Computed values

monoclinic Mg₂Cd₂Te₃Se in No. 5 / r2SCAN+rVV10 / shear modulus μ 14 GPa / E-modulus 38 GPa
cubic ordered In₀.₁₂₅Ga₀.₈₇₅Sb in No. 216 / r2SCAN+rVV10 / magnetic moment per atom 0.0 Bohr magnetons per atom
trigonal ordered GaSe₀.₅S₀.₅ in No. 164 / r2SCAN+rVV10 / formation energy -0.7 eV per atom
HoMo2SbO9 in C2/c / r2SCAN (remark: 4f levels left out) / theoretical electronic band gap 3.4 eV
Mg3GeS4 in Pm-3m / r2SCAN+rVV10 / V/N 18 Å³/atom
L21 ScCo₂Si, (2 1 0) slab / r2SCAN / E_surf 2.2 J/m2
rhombohedral Cs₂Ag₃Cu₃Ge₈Si₆S₂₄ in No. 146 / r2SCAN+rVV10 / theoretical electronic band gap 2.4 eV
monoclinic NaCa₄Mg₂ScS₈ in No. 12 / DD-r2SCANH / theoretical electronic band gap 4.0 eV